Computed values

1. PdPt₂Co₃O₆ (C2/m): PET-OMat-S (machine-learned potential) ΔE_mix vs. R-3m PdCoO₂ and R-3m PtCoO₂ 1.355 meV/atom
2. Pd₂PtCo₃O₆ (C2/m): PET-OMat-S (machine-learned potential) ΔE_mix vs. R-3m PdCoO₂ and R-3m PtCoO₂ 1.828 meV/atom